Computed values

RPBE//rev-vdW-DF2 predicts that cyclo[C(CH$_{3}$)CH$_{2}$CH$_{2}$CH$_{2}$CH$_{2}$CH]* → cyclo[C(CH$_{3}$)CH$_{2}$CH$_{2}$CH$_{2}$CHCH]* + H* on Mo(110) (remark: the reactant is unbound in this method, so this means little) has an E$_{a}$ from the adsorbed reactant of 0.21 eV.
HSE06 (relaxed in HSE06) predicts that O vacancy in amorphous In–Ga–Zn–O with a cation ratio In:Ga:Zn of 3:1:2 (remark: a learned potential made the glass; not checked against measurements) has a standard deviation over samples of the barrier to long-range migration out of the deepest site, charge state +2 of 0.19 eV.
PBE0-D3(BJ)/SMD//B3LYP-D4 gives the aqueous oxidation of the Ge-H bond of GeH3-H by HO2⁻ (3 further explicit waters, etchant at 1 mol/L, one-step oxidation) (remark: this method missed its lab check; ωB97M-V's barriers for Ge and SiGe are far above those from measured etch rates) a maximum Gibbs energy rise from the reactants or any minimum to a later transition state at 25 °C of 115.1 kJ/mol and a common logarithm of the transition-state theory (TST) rate per bond per second in 1 molar etchant at 25 °C of -7.4.
PBEsol on HSE06 geometries gives Cu on Si's site in Si2N2O (Cmc21) (charge -1, spin 1, about C1 symmetry, nucleus: Cu with 1 O at 1.82 Å and 3 N at 1.87 to 1.91 Å, part of the defect and with the most spin) an atomic spin population (Voronoi partitioning) of 0.830 electrons.